DFT results

r2SCAN+rVV10 run on pristine (001) facet of anatase TiO₂, etch step Br2(g) → Br and Br, at the surface (Br2 breaking its Br-Br bond), simulation cell with a 1.28 nm² cross-section parallel to the surface finished: zero-point correction to the adsorption energy before reaction = 0.01 eV
r2SCAN+rVV10 run on bare bixbyite In2O3(111), etch step F2(g) → F (on 1 In and 1 O) + F (on 2 In) (F2 breaking its F-F bond), 1.78 nm² cell finished: zero-point correction to the adsorption energy before reaction = 0.02 eV, zero-point correction to the reaction energy (from the separated reactants to the product) = 0.03 eV
r2SCAN+rVV10 run on clean Re(0001), reaction MoCl5 → MoCl4* + Cl* (dissociative adsorption), cell cross-section 1.05 nm² parallel to the surface finished: zero-point correction to the adsorption energy before reaction = 0.02 eV, zero-point correction to the reaction energy (from the separated reactants to the product) = 0.02 eV
r2SCAN+rVV10 run on low-quartz SiO₂ (0001) surface covered with geminal silanols at 9.7 OH groups per nm², etch step (*O)SiF3 + PF5(g) → *OPF4 + SiF4(g) (PF5 breaking the last Si-O back bond; once the site has reacted with 1 HF), computational cell spanning 1.44 nm² in the surface plane finished: zero-point correction to the adsorption energy before reaction = 0.03 eV